Simulation summary

PET-OMat-S (machine-learned potential) predicts that Cr2 In1 in I4/mmm has an E_f of 0.29 eV atom⁻¹.